transition-state theory on optB88-vdW//r2SCAN+rVV10 run on bare (110) face of molybdenum, triisobutylaluminium adsorbed on a full inhibitor layer of aniline (bound by aniline → C6H6N* + ½ H2; 2.6 per nm²), less one molecule per cell,, 1.54 nm² cell, gas at 10 Pa (remark: not checked against measurements; with estimated vibrations) finished: log10 of the equilibrium site occupancy (fraction of sites) by the intact molecule at 250 °C, neglecting reactions = 0.0
transition-state theory on r2SCAN+rVV10 run on bare W(110), (cyclopentadienyl)trimethoxohafnium adsorbed on a full inhibitor layer of acetic acid (bound by AcOH → C2H3O2* + ½ H2; 7.4 per nm²), less one molecule per cell,, 1.48 nm² cell, gas at 10 Pa (remark: not checked against measurements; with estimated vibrations) finished: log10 of the equilibrium site occupancy (fraction of sites) by the intact molecule at 250 °C, neglecting reactions = -10.7
transition-state theory on optB88-vdW//r2SCAN+rVV10 run on amorphous-like RuO2 layer on Ru(0001) with 3.8 surface OH per nm² (modelling Ru's native oxide), H2O adsorbed on a full inhibitor layer of acetylacetone (enol) (bound by Hacac + OH* → C5H7O2* + H2O; 2.5 per nm²), 1.57 nm² cell, gas at 10 Pa (remark: r2SCAN+rVV10 missed its lab check on layers' densities and losses; its electronic state is in doubt; one patch of a glass that a learned potential made) finished: log10 of the equilibrium site occupancy (fraction of sites) by the intact molecule at 250 °C, neglecting reactions = -3.1
transition-state theory on r2SCAN+rVV10 run on bare (0001) face of ruthenium, bis(acetylacetonato)dicarbonylruthenium adsorbed on a full inhibitor layer of bis(dimethylamino)dimethylsilane (bound by SiMe2(NMe2)2 → SiC6H17N2* + ½ H2; 1.9 per nm²), 1.57 nm² cell, gas at 10 Pa (remark: not checked against measurements; with estimated vibrations) finished: log10 of the equilibrium site occupancy (fraction of sites) by the intact molecule at 250 °C, neglecting reactions = -8.2
transition-state theory on r2SCAN+rVV10 run on a-HfO2 with chemisorbed Mo(NtBu)2(NMe2) (OH: 6.7 nm⁻², bound through O, formed from Mo(NtBu)2(NMe2)2 + O-H* with HNMe2 released), H2 adsorbed, 2.39 nm² cell, gas at 10 Pa (remark: not checked against measurements; one patch of a glass that a learned potential made; the reference surface relaxed to a lower form) finished: log10 of the equilibrium site occupancy (fraction of sites) by the intact molecule at 250 °C, neglecting reactions = -7.6
transition-state theory on rev-vdW-DF2//r2SCAN+rVV10 run on bare TiN(100), MoCl5 adsorbed on a full inhibitor layer of phenylphosphonic acid (bound by PhPO3H2 → PC6H6O3* + ½ H2; 4.5 per nm²), less one molecule per cell,, 1.78 nm² cell, gas at 10 Pa (remark: not checked against measurements; each molecule is taken to wait as the bound ion; the adsorbed precursor is ionized, so this holds only at about one per cell; with estimated vibrations) finished: log10 of the equilibrium site occupancy (fraction of sites) by the intact molecule at 400 °C, neglecting reactions = -1.5
transition-state theory on rev-vdW-DF2//r2SCAN+rVV10 run on bare (0001) face of cobalt, tetrakis(dimethylamido)hafnium adsorbed on a full inhibitor layer of butylphosphonic acid (bound by BuPO3H2 → PC4H10O3* + ½ H2; 5.4 per nm²), 1.47 nm² cell, gas at 10 Pa (remark: not checked against measurements; with estimated vibrations) finished: log10 of the equilibrium site occupancy (fraction of sites) by the intact molecule at 250 °C, neglecting reactions = -11.2
transition-state theory on ωB97M-V//r2SCAN+rVV10 run on amorphous MoO3 with 4.1 OH per nm² (a model of molybdenum's native oxide), carrying the product of MoOCl4 → MoOCl3* + Cl*, H2 adsorbed, 1.46 nm² cell, gas at 10 Pa (remark: not checked against measurements; one patch of a glass that a learned potential made; the precursor's own reaction is doubtful) finished: log10 of the equilibrium site occupancy (fraction of sites) by the intact molecule at 250 °C, neglecting reactions = -6.6
transition-state theory on rev-vdW-DF2//r2SCAN+rVV10 run on bare (111) face of copper, tricarbonyl(trimethylenemethane)ruthenium adsorbed on a full inhibitor layer of imidazole (bound by imidazole → C3H3N2* + ½ H2; 6.1 per nm²), 1.48 nm² cell, gas at 10 Pa (remark: not checked against measurements; with estimated vibrations) finished: log10 of the equilibrium site occupancy (fraction of sites) by the intact molecule at 250 °C, neglecting reactions = -10.7
transition-state theory on optB88-vdW//r2SCAN+rVV10 run on non-crystalline Si3N4 with 4.3 surface NH2 and 4.3 surface NH per square nanometer, tetrakis(dimethylamido)hafnium adsorbed on a full inhibitor layer of 1,2-ethanedithiol (bound by ethanedithiol + NH2* → C2H5S2* + NH3; 3.4 per nm²), less one molecule per cell,, 1.16 nm² cell, gas at 10 Pa (remark: not checked against measurements; one patch of a glass that a learned potential made; the reference layer relaxed to a lower form; the slab has a lower form; with estimated vibrations) finished: log10 of the equilibrium site occupancy (fraction of sites) by the intact molecule at 250 °C, neglecting reactions = -5.7
transition-state theory on HSE06-D3(BJ)//r2SCAN+rVV10 run on Ge(100) (2×1) reconstructed surface with every dimer atom capped by one H, Mo(CO)6 adsorbed, 1.28 nm² cell, gas at 10 Pa (remark: not checked against measurements) finished: log10 of the equilibrium site occupancy (fraction of sites) by the intact molecule at 250 °C, neglecting reactions = -7.8
transition-state theory on ωB97M-V//r2SCAN+rVV10 run on Si(100)-(2×1) with one Si–NH2 and one Si–H per dimer and all Si–NH2 sites along the same edge of the row, (cyclopentadienyl)tris(dimethylamido)hafnium adsorbed, 1.18 nm² cell, gas at 10 Pa (remark: not checked against measurements) finished: log10 of the equilibrium site occupancy (fraction of sites) by the intact molecule at 250 °C, neglecting reactions = -7.9
transition-state theory on ωB97M-V//r2SCAN+rVV10 run on SiC (4H polytype, (0001) surface, one OH bound to each top Si), bis(cyclopentadienyl)ruthenium adsorbed, 0.98 nm² cell, gas at 10 Pa (remark: not checked against measurements; on the hexagonally stacked one of this polytype's two terraces) finished: log10 of the equilibrium site occupancy (fraction of sites) by the intact molecule at 250 °C, neglecting reactions = -7.1
transition-state theory on optB88-vdW//r2SCAN+rVV10 run on hexagonal-phase La2O3(0001) hydroxylated to 10.0 OH groups/nm², tetrakis(dimethylamido)hafnium adsorbed, 1.20 nm² cell, gas at 10 Pa (remark: not checked against measurements; includes a rearrangement of the surface; the slab has a lower form; the surface has many forms, and lower ones may exist) finished: log10 of the equilibrium site occupancy (fraction of sites) by the intact molecule at 250 °C, neglecting reactions = -4.0
transition-state theory on optB88-vdW//r2SCAN+rVV10 run on a-SiO2 slab with 4.1 surface OH per nm², HfCl4 adsorbed on a full inhibitor layer of octylphosphonic acid (bound by OctPO3H2 + OH* → PC8H18O3* + H2O; 4.1 per nm²), less one molecule per cell,, 1.45 nm² cell, gas at 10 Pa (remark: not checked against measurements; it binds more strongly between the inhibitors; one patch of a glass that a learned potential made; rates may be too high at low temperature; the reference layer relaxed to a lower form; the slab has a lower form; with estimated vibrations) finished: log10 of the equilibrium site occupancy (fraction of sites) by the intact molecule at 250 °C, neglecting reactions = -6.1
transition-state theory on r2SCAN+rVV10 run on a-InGaZnO4 slab with 6.9 surface OH per nm², bis(ethylbenzene)molybdenum adsorbed, 1.16 nm² cell, gas at 10 Pa (remark: not checked against measurements; an electron probably moves on adsorption; one patch of a glass that a learned potential made; the slab has a lower form) finished: log10 of the equilibrium site occupancy (fraction of sites) by the intact molecule at 250 °C, neglecting reactions = -2.3